DFT results

Mg substituting for Al at the Σ3 (112)[1-10] symmetric tilt grain boundary in CsCl-type RuAl, 1.15 solute atoms per nm²
functional: DFT (r2SCAN)
shortest Mg-Ru distance: 2.61 Å
shortest Mg-Al distance: 2.72 Å
Bader charge of the Mg solute: 1.59 e
expansion normal to the boundary, relative to the clean one: 0.02 Å